TaRu$_3$ (Pm$\bar{3}$m, No. 221), +1.5% [110] uniaxial strain | PET-OMat-S (machine-learned potential) | volume per atom 14.9 Å³ per atom
PbSi5N8 (R-3m), +1.5% biaxial strain in the (0001) plane | PET-OMat-S (machine-learned potential) | volume per atom 9.8 Å³ per atom
CdZnS$_2$ (P3m1, No. 156), biaxially strained by -2.4% in the (0001) plane | AM05 | volume per atom 21.4 Å³ per atom
SrCaGaTaO$_6$ (I$\bar{4}$, No. 82), biaxially strained by +2.4% in the (001) plane | PBEsol | volume per atom 12.2 Å³ per atom